Computed values

With DFT-PBEsol, we obtain for Sr2Ca2Pt2Pd (R3m, No. 160) a longitudinal wave velocity of the polycrystalline aggregate of 3.373 km/s, an aggregate shear-wave velocity VS of 1.754 km/s and a Debye temperature from elastic constants of 199.1 K.
Calculations on Pd2AgAuZn (Cmcm) with DFT-PBEsol yield a longitudinal wave velocity of the polycrystalline aggregate of 4.220 km/s, an aggregate shear-wave velocity VS of 1.961 km/s and a Debye temperature from elastic constants of 266.2 K.